DFT results

With PBE+D3(BJ), we obtain for trigonal ordered Ga0.625Al0.375Se [P3m1] ((0001) in-plane biaxial strain of +1%) a lowest optical phonon at the zone centre (negative if imaginary) of 13.54 cm⁻¹. With PET-OMat-S (machine-learned potential), we obtain for monoclinic ordered RuGe0.5Si0.5 [P2_1] ((001) in-plane biaxial strain of +1.5%) a lowest optical phonon at the zone centre (negative if imaginary) of 117.7 cm⁻¹.